1T-HfSe2 [P-3m1], Mo substituting for Hf, 1 in 9
functional: DFT (LDA)
remark: doubtful: it includes the strain energy of another functional's geometry
substitution energy E_sub: 3.5 eV

In₆GaAs₇ (indium gallium arsenide) [Cm, monoclinic], Al incorporated on the In sublattice (site 6 of 6), sublattice concentration 1/18
functional: hybrid DFT (HSE06)
substitution energy E_sub: -0.5 eV

intermetallic Pd₅AuAl₆ [P2/m, monoclinic], Ag incorporated on the Pd sublattice (site 2 of 3), sublattice concentration 1/20
functional: OFR2
remark: doubtful: it includes the strain energy of another functional's geometry
substitution energy E_sub: 1.6 eV

B₅N₃As₂ [Cm, monoclinic], Te incorporated on the As sublattice (site 1 of 2), sublattice concentration 1/6
functional: DFT (r2SCAN)
substitution energy E_sub: 4.7 eV

InGa5S6 [P3m1], Cd substituting for In, 1 in 4
functional: vdW-DF-cx
remark: doubtful: it includes the strain energy of another functional's geometry
substitution energy E_sub: 1.3 eV

Mg₂YCu₂Ge₂ (magnesium yttrium copper germanide) [R-3m, rhombohedral], Si incorporated on the Ge sublattice, sublattice concentration 1/14
functional: DFT-PBEsol
substitution energy E_sub: 0.0 eV

copper aluminum telluride (CuAlTe₂) [I-42d, tetragonal], Sn incorporated on the Te sublattice, sublattice concentration 1/16
functional: rev-vdW-DF2
remark: doubtful: it includes the strain energy of another functional's geometry
substitution energy E_sub: 1.8 eV

intermetallic SrSn₂ [P-3m1, trigonal], Zn incorporated on the Sn sublattice, sublattice concentration 1/18
functional: PET-OMAD-S (machine-learned potential)
substitution energy E_sub: 0.4 eV

chalcopyrite zinc tin diphosphide [I-42d, tetragonal], F incorporated on the P sublattice, sublattice concentration 1/16
functional: DFT (r2SCAN)
substitution energy E_sub: -2.0 eV

Al₂Ga₃B₃P₈ [P222, orthorhombic], Sn incorporated on the Ga sublattice (site 2 of 2), sublattice concentration 1/6
functional: DFT (LDA)
remark: doubtful: it includes the strain energy of another functional's geometry
substitution energy E_sub: 1.6 eV

YCu4Ga [Cmmm], Zn substituting for Ga, 1 in 6
functional: hybrid DFT (HSE06)
substitution energy E_sub: 0.6 eV

Zr₂TiSnTe₈ (zirconium titanium tin telluride) [P2/m, monoclinic], Se incorporated on the Te sublattice (next to 1 Sn, 1 Ti and 1 Zr), sublattice concentration 1/16
functional: r²SCAN+SOC
remark: doubtful: it includes the strain energy of another functional's geometry
substitution energy E_sub: -0.6 eV